Compound; Theory; Shortest bond from adsorbate C to surface Rh [Å]; Longest C-C bond length within the adsorbate [Å]
Rh(211) with adsorbed CH2CCCHCHC; rev-vdW-DF2; 1.94; 1.45